Computed values

4H-SiC, Co$_{\mathrm{i}}$ defect, 4H polytype, charge 0, spin 1/2, about Cs symmetry, nucleus: Si with 4 C at 1.87 to 1.99 Å and 1 Co at 2.22 Å, 2.22 Å from the atom with the most spin, mean of 2 alike by DD-PBE0 on HSE06 geometries (remark: this charge is never the stable one) → spin density integrated over the atom's Voronoi cell 0.010 electrons
c-Si, Os$_{\mathrm{i}}$ defect, charge -1, spin 1/2, about D2d symmetry, nucleus: Si with 4 Si at 2.35 to 2.36 Å, 4.49 Å from the atom with the most spin, mean of 8 alike by DD-PBE0 on HSE06 geometries → spin density integrated over the atom's Voronoi cell 0.011 electrons
beta-Si3N4 (P63/m), Hf on Si's site, charge -1, spin 1/2, about Cs symmetry, nucleus: Si with 4 N at 1.67 to 1.74 Å, 3.24 Å from the atom with the most spin by HSE → spin density integrated over the atom's Voronoi cell 0.003 electrons, local s-channel spin population (PAW-sphere projection) 0.001 electrons, PAW-sphere p spin population of the atom 0.002 electrons
monoclinic HfO2 (P21/c), Al on Hf's site next to interstitial F, charge -1, spin 1/2, about C1 symmetry, nucleus: Hf with 7 O at 2.08 to 2.28 Å and 1 F at 2.12 Å, 2.19 Å from the atom with the most spin by HSE (remark: this charge is never the stable one) → spin density integrated over the atom's Voronoi cell -0.013 electrons, local s-channel spin population (PAW-sphere projection) -0.001 electrons, PAW-sphere p spin population of the atom -0.001 electrons, N$_{d}$↑ − N$_{d}$↓ in the atom's PAW sphere -0.012 electrons